Computed values

Crystal  Case  Functional  Remark  Result
amorphous indium gallium zinc oxide with an atomic ratio of In:Ga:Zn = 4:1:1  In atom (bonded to 5 O at 2.04 to 2.22 Å), sample 5, generated by quenching, no defect introduced  r2SCAN with semicore states  such values missed their lab check, which had only other elements; a learned potential made the glass  ¹¹⁵In quadrupole coupling C_Q (eQV_zz/h) 264 MHz
amorphous ternary oxide containing indium and zinc in a mole ratio of 5 to 1  In atom (bonded to 5 O; to 6 O without the defect; 2.45 Å from the defect) at an O vacancy (charge 0; the missing O was bonded to 3 In; nearest metals In at 1.8 Å, In at 1.9 Å, In at 2.4 Å, Zn at 3.0 Å and In at 3.8 Å)  LAK on r2SCAN geometries  such values missed their lab check, which had only other elements; a learned potential made the glass; the sign means little, as η is near 1  ¹¹⁵In quadrupole coupling C_Q (eQV_zz/h) -242 MHz
amorphous indium gallium zinc oxide with an atomic ratio of In:Ga:Zn = 5:1:3  In atom (bonded to 5 O at 2.09 to 2.18 Å), sample 5, generated by quenching, no defect introduced  r2SCAN with semicore states  such values missed their lab check, which had only other elements; a learned potential made the glass  ¹¹⁵In quadrupole coupling C_Q (eQV_zz/h) 266 MHz
amorphous In-Ga-Zn oxide (In:Ga:Zn = 2:3:1)  In atom (bonded to 5 O at 2.05 to 2.26 Å), defect-free, quenched sample 6  LAK on r2SCAN geometries  such values missed their lab check, which had only other elements; a learned potential made the glass; the sign means little, as η is near 1  ¹¹⁵In quadrupole coupling C_Q (eQV_zz/h) 160 MHz
amorphous indium gallium zinc oxide with an atomic ratio of In:Ga:Zn = 3:2:1  In atom (bonded to 6 O at 2.07 to 2.54 Å), sample 4, generated by quenching, no defect introduced  LAK on r2SCAN geometries  such values missed their lab check, which had only other elements; a learned potential made the glass  ¹¹⁵In quadrupole coupling C_Q (eQV_zz/h) -184 MHz
amorphous In-Zn oxide (In:Zn = 1:1)  In atom (bonded to 5 O; 3.34 Å from the defect) at an O vacancy (charge +2; the missing O was bonded to 3 In and 1 Zn; nearest metals Zn at 1.8 Å, In at 2.5 Å, In at 2.7 Å, In at 2.7 Å and Zn at 3.0 Å)  HSE06 on r2SCAN geometries  such values missed their lab check, which had only other elements; a learned potential made the glass; includes a lasting rearrangement of the glass  ¹¹⁵In quadrupole coupling C_Q (eQV_zz/h) -107 MHz
amorphous ternary oxide containing indium and zinc in a mole ratio of 1 to 3  In atom (bonded to 5 O at 2.10 to 2.19 Å), sample 6, generated by quenching, no defect introduced  r2SCAN with semicore states  such values missed their lab check, which had only other elements; a learned potential made the glass  ¹¹⁵In quadrupole coupling C_Q (eQV_zz/h) 175 MHz
amorphous ternary oxide containing indium and zinc in a mole ratio of 2 to 1  In atom (bonded to 5 O; 3.92 Å from the defect) at an O vacancy (charge 0; the missing O was bonded to 4 In; nearest metals In at 2.0 Å, In at 2.0 Å, In at 2.5 Å, In at 2.6 Å and In at 3.3 Å)  DFT (r2SCAN)  such values missed their lab check, which had only other elements; a learned potential made the glass; it may ionize in a larger cell; includes a lasting rearrangement of the glass  ¹¹⁵In quadrupole coupling C_Q (eQV_zz/h) -230 MHz; η_Q 0.28
amorphous ternary oxide containing indium and gallium in a mole ratio of 2 to 1  In atom (bonded to 5 O; 3.71 Å from the defect) at interstitial H (charge -1; as H on metal; nearest metals In at 1.9 Å, In at 1.9 Å, Ga at 2.3 Å, In at 3.2 Å and Ga at 3.3 Å)  LAK on r2SCAN geometries  such values missed their lab check, which had only other elements; a learned potential made the glass; usually not the lowest form at this charge  ¹¹⁵In quadrupole coupling C_Q (eQV_zz/h) -148 MHz
amorphous indium gallium zinc oxide with an atomic ratio of In:Ga:Zn = 5:1:6  In atom (bonded to 6 O at 2.12 to 2.30 Å), sample 5, generated by quenching, no defect introduced  LAK on r2SCAN geometries  such values missed their lab check, which had only other elements; a learned potential made the glass  ¹¹⁵In quadrupole coupling C_Q (eQV_zz/h) 125 MHz
amorphous indium gallium zinc oxide with an atomic ratio of In:Ga:Zn = 2:1:3  In atom (bonded to 6 O; 3.65 Å from the defect) at an O vacancy holding one H (charge +1; as H on metal; the missing O was bonded to 2 In and 1 Ga; nearest metals In at 2.1 Å, In at 2.3 Å, Ga at 2.7 Å, Zn at 3.0 Å and Ga at 3.2 Å)  LAK on r2SCAN geometries  such values missed their lab check, which had only other elements; a learned potential made the glass; includes a lasting rearrangement of the glass  ¹¹⁵In quadrupole coupling C_Q (eQV_zz/h) 148 MHz
amorphous ternary oxide containing indium and gallium in a mole ratio of 3 to 1  In atom (bonded to 6 O; 2.73 Å from the defect) at interstitial H (charge +1; as a hydroxyl; nearest metals Ga at 2.2 Å, In at 2.6 Å, In at 2.6 Å, In at 2.7 Å and In at 2.7 Å)  HSE06 on r2SCAN geometries  such values missed their lab check, which had only other elements; a learned potential made the glass  ¹¹⁵In quadrupole coupling C_Q (eQV_zz/h) -155 MHz